First-principles data

Q: What does DD-r2SCANH with spin-orbit coupling give for sodium orthotellurate (R-3)?
A: The DD-r2SCANH minimum direct gap minus fundamental gap is 0.13 eV.

Task: estimate the DD-r2SCANH with spin-orbit coupling result for SrSiN2 (P21/c).
Answer: DD-r2SCANH minimum direct gap minus fundamental gap 0.15 eV

Task: estimate the DD-r2SCANH with spin-orbit coupling result for chalcopyrite AgAlS2 (I-42d).
Answer: DD-r2SCANH minimum direct gap minus fundamental gap 0.00 eV

Task: estimate the DD-r2SCANH with spin-orbit coupling result for barium metavanadate (C222).
Answer: DD-r2SCANH minimum direct gap minus fundamental gap 0.06 eV

Q: What does DD-r2SCANH with spin-orbit coupling give for Sr2CuZn2P3 (P63/mmc)?
A: The DD-r2SCANH minimum direct gap minus fundamental gap is 0.21 eV.

Task: estimate the DD-r2SCANH with spin-orbit coupling result for Sr3AsP2 (P-62m).
Answer: DD-r2SCANH minimum direct gap minus fundamental gap 0.78 eV

Task: estimate the DD-r2SCANH with spin-orbit coupling result for wurtzite-stannite Cu2MgSiSe4.
Answer: DD-r2SCANH minimum direct gap minus fundamental gap 0.00 eV

Task: estimate the DD-r2SCANH with spin-orbit coupling result for CdZn3S4 (P-43m).
Answer: DD-r2SCANH minimum direct gap minus fundamental gap 0.00 eV

Q: What does DD-r2SCANH give for magnesium metasilicate post-perovskite?
A: The DD-r2SCANH minimum direct gap minus fundamental gap is 0.00 eV.

Q: What does DD-r2SCANH give for VBO4 (I-4)?
A: The DD-r2SCANH minimum direct gap minus fundamental gap is 0.00 eV.

Task: estimate the DD-r2SCANH with spin-orbit coupling result for Cu2Al2TeS3 (C2).
Answer: DD-r2SCANH minimum direct gap minus fundamental gap 0.00 eV

Task: estimate the DD-r2SCANH with spin-orbit coupling result for CdIn2Se2S2 (P-42m).
Answer: DD-r2SCANH minimum direct gap minus fundamental gap 0.00 eV

Q: What does DD-r2SCANH with spin-orbit coupling give for Cu2CdSiTe2S2 (C2)?
A: The DD-r2SCANH minimum direct gap minus fundamental gap is 0.00 eV.

Q: What does DD-r2SCANH with spin-orbit coupling give for RaMg2Sb2O8 (R-3)?
A: The DD-r2SCANH minimum direct gap minus fundamental gap is 0.00 eV.

Task: estimate the DD-r2SCANH with spin-orbit coupling result for Zr3SiO8 (P-43m).
Answer: DD-r2SCANH minimum direct gap minus fundamental gap 0.04 eV

Task: estimate the DD-r2SCANH result for quaternary Heusler TiFeCoAl.
Answer: DD-r2SCANH minimum direct gap minus fundamental gap 0.00 eV

Q: What does DD-r2SCANH with spin-orbit coupling give for strontium metaniobate (C2/c)?
A: The DD-r2SCANH minimum direct gap minus fundamental gap is 0.07 eV.

Task: estimate the DD-r2SCANH with spin-orbit coupling result for Aurivillius-phase barium bismuth tantalate (I4/mmm).
Answer: DD-r2SCANH minimum direct gap minus fundamental gap 0.27 eV

Q: What does DD-r2SCANH with spin-orbit coupling give for defect chalcopyrite CdGa2S4 (I-4)?
A: The DD-r2SCANH minimum direct gap minus fundamental gap is 0.00 eV.

Q: What does DD-r2SCANH with spin-orbit coupling give for Mg2GaSbN4 (Pmn21)?
A: The DD-r2SCANH minimum direct gap minus fundamental gap is 0.00 eV.

Task: estimate the DD-r2SCANH with spin-orbit coupling result for Sc2GeO5 (C2/c).
Answer: DD-r2SCANH minimum direct gap minus fundamental gap 0.00 eV

Q: What does DD-r2SCANH with spin-orbit coupling give for lanthanum zirconate (C2/m)?
A: The DD-r2SCANH minimum direct gap minus fundamental gap is 0.10 eV.

Q: What does DD-r2SCANH with spin-orbit coupling give for Sc2Zr2O7 (C2/m)?
A: The DD-r2SCANH minimum direct gap minus fundamental gap is 0.02 eV.

Task: estimate the DD-r2SCANH result for K2NdP5O15 (Cc) (remark: 4f levels left out).
Answer: DD-r2SCANH minimum direct gap minus fundamental gap 0.05 eV